According to LDA, polar orthorhombic (Pca21) Hf₀.₅Zr₀.₅O₂ with Ca on 3.12% of the cation sites and compensating vacancies on 1.56% of the O sites (lattice-matched to the polar phase's (001) plane under +1% biaxial strain, own minimum-energy orientation, cation disorder from a single Zr₁₆Hf₁₅CaO₆₃ SQS) (remark: not checked against measurements) has a min(a_pc, b_pc, c_pc) of 4.975 Å, an intermediate pseudo-cubic cell parameter of 5.051 Å and a longest pseudocubic lattice constant of 5.251 Å.
According to r2SCAN, tetragonal (P42/nmc) ZrO2 with C on 3.12% of the cation sites (stress-free, one quasi-random Zr31CO64 cell) (remark: not checked against measurements) has a min(a_pc, b_pc, c_pc) of 5.097 Å, an intermediate pseudo-cubic cell parameter of 5.097 Å and a longest pseudocubic lattice constant of 5.219 Å.
At the r2SCAN level, monoclinic HfO₂, space group P21/c, with Lu on 12.5% and Nb on 12.5% of cation sites (fully relaxed, single Hf₂₄Lu₄Nb₄O₆₄ SQS) (remark: not checked against measurements) shows a min(a_pc, b_pc, c_pc) of 5.119 Å, an intermediate pseudo-cubic cell parameter of 5.191 Å and a longest pseudocubic lattice constant of 5.302 Å.
According to LDA, orthorhombic antipolar Hf₀.₅Zr₀.₅O₂ (space group No. 61, Pbca) containing germanium on 6.25% of its cation sites (lattice-matched to the polar phase's (001) plane under +2% biaxial strain, own minimum-energy orientation, cation disorder from a single Hf₁₅Zr₁₅Ge₂O₆₄ SQS) (remark: not checked against measurements) has a min(a_pc, b_pc, c_pc) of 4.866 Å, an intermediate pseudo-cubic cell parameter of 5.076 Å and a longest pseudocubic lattice constant of 5.318 Å.
At the PBEsol level, non-polar orthorhombic (Pbcn) HfO2 with Mg on 3.12% of the cation sites and compensating vacancies on 1.56% of the O sites (clamped to the polar phase's (111) plane at +3% biaxial strain, in its own lowest orientation, one quasi-random Hf31MgO63 cell) (remark: not checked against measurements) shows a min(a_pc, b_pc, c_pc) of 5.009 Å, an intermediate pseudo-cubic cell parameter of 5.195 Å and a longest pseudocubic lattice constant of 5.554 Å.
At the LDA level, polar orthorhombic Hf₀.₅Zr₀.₅O₂ (S.G. 29, Pca21), 1.56% O site vacancies, uncompensated (lattice-matched to the polar phase's (001) plane under -2% biaxial strain, own minimum-energy orientation, cation disorder from a single Hf₁₆Zr₁₆O₆₃ SQS) (remark: not checked against measurements) shows a min(a_pc, b_pc, c_pc) of 4.897 Å, an intermediate pseudo-cubic cell parameter of 5.093 Å and a longest pseudocubic lattice constant of 5.211 Å.
According to r2SCAN, monoclinic ZrO₂ (P21/c) with Y on 6.25% of its metal sites, 1.56% of its O sites vacant as charge compensation and an extra 1.56% vacant without it (fully relaxed, single Zr₃₀Y₂O₆₂ SQS) (remark: not checked against measurements) has a min(a_pc, b_pc, c_pc) of 5.187 Å, an intermediate pseudo-cubic cell parameter of 5.222 Å and a longest pseudocubic lattice constant of 5.353 Å.
At the HSE06 level, Tb-doped tetragonal (P42/nmc) ZrO₂ with Tb on 6.25% of cation sites and compensating vacancies on 1.56% of O sites (fully relaxed, single Zr₃₀Tb₂O₆₃ SQS) (remark: not checked against measurements) shows a min(a_pc, b_pc, c_pc) of 5.095 Å, an intermediate pseudo-cubic cell parameter of 5.102 Å and a longest pseudocubic lattice constant of 5.185 Å.